Compound, Space group, Case, Method, Remark, Result
ZrTiGeSi3, C2221, "neutral Zr vacancy, 36-atom cell", r²SCAN, doubtful: the result may have an error that comes from the set-up or the analysis, mean outward displacement of first-shell atoms from the defect site -0.091 angstrom
monoclinic Ru4NiAl4Ge, "Cm, no. 8", -, HSE06, -, formation energy from the elements -0.8 eV/atom
trigonal MgCd3Se3Te, "P3m1, no. 156", "(11-20) surface, d_slab = 10.9 Å", r²SCAN, -, E_vac − E_CBM 3.9 eV
AlB2-type TiB2, "P6/mmm, no. 191", -, TM, -, mean density of states in a window of roughly ±0.4 eV centred on EF 0.141 states/eV per atom